Simulation summary

Task: estimate the harmonic transition-state theory on r2SCAN+rVV10//rev-vdW-DF2 result for the elementary step Ru(acac)2(CO)$_{2}$(ads) → Ru(acac)(CO)$_{2}$(ads) + acac(ads) on B-precovered Ru(0001) (23.9 B/nm²) (1.59 nm² cell, acac: acetylacetonate) (remark: the same calculation in rev-vdW-DF2 missed its lab check on clean surfaces' barriers; the surface itself rearranges; the search may have missed a lower arrangement of the layer; only an estimate, as no saddle converged; may be too fast, as any rise to the separated fragments isn't counted).
Answer: base-10 logarithm of the forward reaction rate constant in s⁻¹ at 200 °C -8.4, base-10 logarithm of the forward reaction rate constant in s⁻¹ at 300 °C -4.7, base-10 logarithm of the forward reaction rate constant in s⁻¹ at 400 °C -2.2 and log10 of the probability of reaction per surface impingement from the gas at 300 °C -8.1

Task: estimate the harmonic transition-state theory on RPBE//rev-vdW-DF2 result for the elementary step CH$_{3}$O* → CH$_{3}$* + O* at the Co/Si-terminated (110) surface of CoSi$_{2}$.
Answer: base-10 logarithm of the forward reaction rate constant in s⁻¹ at 200 °C 3.3, base-10 logarithm of the forward reaction rate constant in s⁻¹ at 300 °C 5.2, base-10 logarithm of the forward reaction rate constant in s⁻¹ at 400 °C 6.6 and log10 of the reverse rate constant in s⁻¹ at 300 °C, per site at unit coverages -3.2

Task: estimate the harmonic transition-state theory on rev-vdW-DF2 result for the reaction Mo((CH3)3CN)Cl2* → Mo((CH3)3CN)Cl* + Cl* on Mo(110) (remark: this method missed its lab check on barriers; a bond is so stretched that an adsorbate may be little more than its pieces; no saddle, as the path falls straight to the products).
Answer: base-10 logarithm of the forward reaction rate constant in s⁻¹ at 200 °C 13.0, base-10 logarithm of the forward reaction rate constant in s⁻¹ at 300 °C 13.1 and base-10 logarithm of the forward reaction rate constant in s⁻¹ at 400 °C 13.1

Task: estimate the harmonic transition-state theory on rev-vdW-DF2 result for the reaction PtF6* → PtF5* + F* on Si-terminated PtSi(011) (axes b < a < c) precovered with 2.5 H per nm² (1.58 nm² cell) (remark: this method missed its lab check on clean surfaces' barriers; it may split as it lands; may be too fast, as any rise to the separated fragments isn't counted; further bonds break past the saddle).
Answer: base-10 logarithm of the forward reaction rate constant in s⁻¹ at 200 °C 12.4, base-10 logarithm of the forward reaction rate constant in s⁻¹ at 300 °C 12.5 and base-10 logarithm of the forward reaction rate constant in s⁻¹ at 400 °C 12.6